CdCl<sub>6</sub>IrRb [P312, trigonal]; r²SCAN+rVV10; calculated E<sub>g</sub> (direct): 2.66 eV; calculated band gap in the presence of spin-orbit coupling: 2.43 eV
C6H13N15O5 [P-1]; r²SCAN+rVV10; calculated E<sub>g</sub>: 3.03 eV